{"compound": "clean TiN(100) surface", "system": "ordered monolayer of the alcohol C10H5F17O (R-OH → RO* + ½ H2, R = 1H,1H,2H,2H-perfluorodecyl), 2.8 molecules per nm², 1 per cell", "method": "BEEF-vdW on rev-vdW-DF2 geometries", "remark": "not checked against measurements", "monolayer formation energy per molecule from the uncoated substrate and the vapor (negative values favorable) [eV]": -1.97, "work function Φ of the uncoated substrate [eV]": 3.15}
{"compound": "clean wurtzite ZnO(10-10)", "system": "ordered monolayer of the alcohol C12H26O (R-OH → RO* + H*, R = dodecyl, H* on a surface anion), 3.98 molecules per nm², 2 per cell", "method": "optB88-vdW on rev-vdW-DF2 geometries", "remark": "not checked against measurements; protons moved, so the layer isn't quite the equation's product", "monolayer formation energy per molecule from the uncoated substrate and the vapor (negative values favorable) [eV]": -2.79}
{"compound": "bare Al(111) surface", "system": "ordered monolayer of the thiol C6H5F9S (R-SH → RS* + ½ H2, R = 1H,1H,2H,2H-perfluorohexyl), 2.9 molecules per nm², 1 per cell", "method": "rev-vdW-DF2", "remark": "not checked against measurements; a thicker slab binds a little more weakly", "monolayer formation energy per molecule from the uncoated substrate and the vapor (negative values favorable) [eV]": -1.59, "monolayer formation energy per unit area from the uncoated surface and the gas (negative if favourable) [eV/nm²]": -4.6}
{"compound": "bare Co(0001) surface", "system": "ordered monolayer of the alkyne C20H38 (R-C≡CH → RCC* + ½ H2, R = octadecyl), 5.44 molecules per nm², 2 per cell", "method": "optB88-vdW on rev-vdW-DF2 geometries", "remark": "not checked against measurements", "monolayer formation energy per molecule from the uncoated substrate and the vapor (negative values favorable) [eV]": -3.79}